DFT results

Task: estimate the scalar-relativistic Hartree-Fock result for the Xe–Ir pair (neutral atoms, isolated) (lowest electronic state found, relative to the separate atoms) (remark: not checked against measurements; lacks spin-orbit coupling, which matters here).
Answer: interaction energy (1.2 Å apart) 145.3 eV, interaction energy (1.3 Å apart) 95.84 eV, interaction energy (1.4 Å apart) 63.24 eV, interaction energy (1.5 Å apart) 42.15 eV, interaction energy (1.6 Å apart) 28.35 eV and interaction energy (1.8 Å apart) 12.90 eV

Q: What does scalar-relativistic MP2 give for the N–Pd pair (neutral atoms, isolated) (lowest electronic state found, relative to the separate atoms) (remark: not checked against measurements)?
A: The interaction energy (0.45 Å apart) is 890.0 eV, the interaction energy (0.5 Å apart) is 662.1 eV, the interaction energy (0.6 Å apart) is 363.9 eV, the interaction energy (0.7 Å apart) is 198.8 eV, the interaction energy (0.8 Å apart) is 110.7 eV and the interaction energy (0.9 Å apart) is 62.99 eV.

Task: estimate the scalar-relativistic Hartree-Fock result for the Pd–Ba pair (neutral atoms, isolated) (lowest electronic state found, relative to the separate atoms) (remark: not checked against measurements).
Answer: interaction energy (1.4 Å apart) 44.48 eV, interaction energy (1.5 Å apart) 28.20 eV, interaction energy (1.6 Å apart) 17.67 eV, interaction energy (1.8 Å apart) 6.455 eV, interaction energy (2 Å apart) 1.940 eV and interaction energy (2.2 Å apart) 0.229 eV

Q: What does scalar-relativistic CCSD(T) give for the K–Kr pair (neutral atoms, isolated) (lowest electronic state found, relative to the separate atoms) (remark: not checked against measurements)?
A: The interaction energy (0.4 Å apart) is 2468.7 eV, the interaction energy (0.45 Å apart) is 1768.0 eV, the interaction energy (0.5 Å apart) is 1281.9 eV, the interaction energy (0.6 Å apart) is 734.2 eV, the interaction energy (0.7 Å apart) is 461.7 eV and the interaction energy (0.8 Å apart) is 306.6 eV.